ZnCrO2 in Cmmm by r2SCAN => largest local spin magnetic moment μ_spin 3.583 μ_B
μ-phase Ta6Ni7 by PET-OMat-S (machine-learned potential) => min. optical phonon freq. at Γ (imag. as negative) 59.64 cm⁻¹